When SnAuSbTe3 (010) (space group No. 11) (slab thickness = 8.6 Å) is calculated with vdW-DF2, the electron affinity is 4.20 eV.

We ran HSE on BiCdBaF (100) (space group No. 129) (slab thickness = 6.9 Å) and found that its electron affinity is 2.52 eV.

When a sheet of GeI2 (space group No. 186) (N = 4 layers) is calculated with MS0, the electron affinity is 3.66 eV.

When a sheet of Ge4SSe3 (space group No. 11) (N = 3 layers) is calculated with HSE, the electron affinity is 3.43 eV.

When the (11-20) surface of SrCaNCl (space group R3m) (3.7 Å film) is calculated with GGA-PBEsol, the electron affinity is 1.60 eV.

We ran r²SCAN on Na2CN2 (010) (space group No. 12) (slab thickness = 19.8 Å) and found that its electron affinity is 1.04 eV.

We ran GGA-PBEsol on the (11-20) surface of ZrGe2O6 (space group P-31m) (9.8 Å film) and found that its electron affinity is 4.01 eV.

We ran r2SCAN+SOC on AgNO3 (001) (space group No. 18) (slab thickness = 5.1 Å) and found that its electron affinity is 4.11 eV.